At the r²SCAN+rVV10 level, α-In$_{2}$Se$_{3}$-type monolayer In$_{2}$S$_{2}$Se (S-In-Se-In-S, bottom to top) (in a form with sixfold metals and the middle anion off-centre, on its own relaxed lattice) (remark: not checked against measurements) shows a relative energy with respect to the polar structure of -90.63 meV per 5-atom cell. At the r²SCAN level, α-In$_{2}$Se$_{3}$-type monolayer Ga$_{2}$SeTe$_{2}$ (Te-Ga-Se-Ga-Te, bottom to top) (in a form that is polar, but stacked as AbBaC, on its own relaxed lattice) (remark: not checked against measurements; the gap closes away from the polar form, so it's sensitive to the k-mesh; the polar form is unstable) shows a relative energy with respect to the polar structure of 19.01 meV per 5-atom cell. According to GGA-PBEsol, a GaInSe$_{2}$Te monolayer of the α-In$_{2}$Se$_{3}$ structure type, stacked Se-Ga-Te-In-Se upward from the bottom (opposite-polarity state, independently optimized lattice, zero at the polar form with the fourfold cation beneath) (remark: not checked against measurements; rough, as the gap is nearly or fully closed; the gap closes away from the polar form, so it's sensitive to the k-mesh) has a relative energy with respect to the polar structure of 200.39 meV per 5-atom cell. According to HSE06 on r²SCAN+rVV10 geometries, an AlGaSeTe$_{2}$ monolayer of the α-In$_{2}$Se$_{3}$ structure type, stacked Te-Al-Se-Ga-Te upward from the bottom (AbCaB (6-fold/6-fold, centred middle anion) vs. polar phase with 4-fold metal at bottom, cell fixed at the polar one) (remark: not checked against measurements; the polar form is unstable) has a relative energy with respect to the polar structure of 584.30 meV per 5-atom cell. According to r²SCAN, monolayer GaInS$_{3}$ in the α-In$_{2}$Se$_{3}$ structure with atomic sequence S–Ga–S–In–S from bottom to top (AbBaC polar variant clamped to the reference lattice, the reference being the polar form with tetrahedral metal at the bottom) (remark: not checked against measurements) has a relative energy with respect to the polar structure of 2.92 meV per 5-atom cell. According to r²SCAN, Al$_{2}$Se$_{2}$Te quintuple layer of α-In$_{2}$Se$_{3}$ type (Te-Al-Se-Al-Se from the top) (AbCaB (6-fold/6-fold, centred middle anion) vs. polar phase with 4-fold metal at bottom, cell fixed at the polar one) (remark: not checked against measurements) has a relative energy with respect to the polar structure of 527.01 meV per 5-atom cell. According to LDA, α-In$_{2}$Se$_{3}$-like monolayer In$_{2}$S$_{3}$ (at -4% biaxial strain, in a form with sixfold metals and the middle anion off-centre, on the polar form's lattice) (remark: not checked against measurements) has a relative energy with respect to the polar structure of -161.68 meV per 5-atom cell. At the r²SCAN level, 1L Al$_{2}$SSe$_{2}$ (α-In$_{2}$Se$_{3}$ prototype, bottom→top S-Al-Se-Al-Se) (reversed state with the fourfold cation uppermost, in-plane lattice held at the polar value, polar state having the fourfold cation beneath) (remark: not checked against measurements) shows a relative energy with respect to the polar structure of 55.70 meV per 5-atom cell and an electrostatic potential step ΔV (upper minus lower vacuum) of 2.096 V. According to GGA-PBEsol, Al$_{2}$S$_{2}$Se quintuple layer of α-In$_{2}$Se$_{3}$ type (Se-Al-S-Al-S from the top) (AbBaC-stacked polar form on its own relaxed lattice, the reference polar form having its fourfold metal below) (remark: not checked against measurements) has a relative energy with respect to the polar structure of 5.57 meV per 5-atom cell. According to LDA, Ga$_{2}$S$_{2}$Se quintuple layer of α-In$_{2}$Se$_{3}$ type (Se-Ga-S-Ga-S from the top) (relative to the polar form with its fourfold metal at the bottom, AbCaB form (both metals sixfold, middle anion centred), own relaxed lattice) (remark: not checked against measurements) has a relative energy with respect to the polar structure of 342.66 meV per 5-atom cell. At the GGA-PBEsol level, α-In$_{2}$Se$_{3}$-like monolayer Ga$_{2}$Te$_{3}$ (in a form that is polar, but stacked as AbBaC, on the polar form's lattice) (remark: not checked against measurements; the gap closes away from the polar form, so it's sensitive to the k-mesh; the polar form is unstable) shows a relative energy with respect to the polar structure of 18.45 meV per 5-atom cell. At the r²SCAN+rVV10 level, a GaInS$_{2}$Se monolayer of the α-In$_{2}$Se$_{3}$ structure type, stacked S-Ga-Se-In-S upward from the bottom (the polar form is the one with its fourfold metal below, lowest form kept from a search in a 2×2 cell, on the polar form's lattice, space group Cm) (remark: not checked against measurements; only roughly relaxed, and may have returned to the polar or another known form) shows a relative energy with respect to the polar structure of 81.00 meV per 5-atom cell, an absolute potential difference between the vacua on its two sides of 0.14 V and a thickness d (outermost atomic plane to outermost atomic plane) of 6.87 Å.